| formula | symmetry | functional | result |
|---|---|---|---|
| GaHfCo2 | #123 | r²SCAN | lowest optical phonon frequency at Γ (imaginary shown as negative) 111.9 cm-1 |
| Zn3Ir | I4/mmm | r²SCAN | volume 13.6 Å3/atom |